Simulation summary

Sc5Al3N8 [R-3m] was studied in PBE0, where its computed smallest direct gap equals 3.431 eV.
Sc2CuSiN4 [P-6m2, #187] was studied in PBE, where its density of states within about 0.2 eV of the Fermi level equals 0.499 states/eV per atom.
TaN [P6_3/mmc, #194] (constrained to the HfN lattice) was studied in PBEsol (remark: doubtful), where its mean Fermi velocity equals 5.279 10⁵ m/s.
Within PBEsol, a sheet of WSeTe (uniaxial strain ε_xx = +0.5%, x ∥ shortest lattice vector) is found to have an ionization energy of 4.9 eV.
Sb2TiFeO6 [Pmm2, #25] was studied in LDA+U (remark: not the ground state), where its density of states within about 0.2 eV of the Fermi level equals 0.018 states/eV per atom and its largest spin moment on one atom equals 3.525 μB.
Within LDA, a sheet of Sn2GeSe6 is found to have a mean in-plane Young's modulus of the sheet of 71.65 N/m.
Within PBE, CdMn3Te4 [P-3m1] (spins alternating (10-10) planes) is found to have a density of states within about 0.4 eV of the Fermi level of 0.341 states/eV per atom, a largest spin moment on one atom of 4.121 μB and an energy relative to the ferromagnetic start of -73.89 meV per Mn atom.
SnSiO4 [C2] (-2% uniaxial strain along [100]) was studied in PET-OMat-S (machine-learned potential), where its volume equals 18 Å³/atom.